Q: What does a learned potential, harmonic, on a structure that the potential relaxed and DFT didn't give for Al7Ge2Si5Se6 (P3m1)?
A: The lowest zone-center optical phonon frequency (MLIP, imaginary shown as negative) is 14 cm-1, the maximum phonon frequency at Γ from a machine-learned interatomic potential (no NAC) is 509 cm-1, the lowest vibrational wavenumber among modes that double the unit cell (machine-learned force field, negative when imaginary) is 8 cm-1, the frequency of the most unstable phonon mode with a machine-learned interatomic potential (negative, or 0 if all modes are stable) is -89 cm-1 and the highest phonon wavenumber calculated with a machine-learning force field is 509 cm-1.

Q: What does DFT (r2SCAN) give for Ta4Co25 (I-43m)?
A: The largest atom-resolved magnetic moment is 1.82 μB, the Js is 1.38 T, the absolute value of the spin polarization at EF is 36 % and the energy gain of the FM state over the most stable alternative spin configuration is 18 meV per magnetic atom.

Task: estimate the r²SCAN+rVV10 result for CrSiS3 (P-31m) (remark: without scattering by spins).
Answer: κph,a (300 K, r2SCAN BTE) 47.32 W/(m K), κ_lat,b (300 K, BTE, r2SCAN) 47.32 W/(m K), r2SCAN BTE lattice thermal conductivity along c at room temperature 2.31 W/(m K), Tr(κL)/3 of the isotopically pure material at room temperature (BTE, r2SCAN functional) 32.95 W/(m K) and largest principal value of the r2SCAN BTE lattice thermal conductivity tensor at room temperature 47.32 W/(m K)

Q: What does DFT (r2SCAN) give for osmium disilicide (Cmce)?
A: The bulk modulus B is 221 GPa.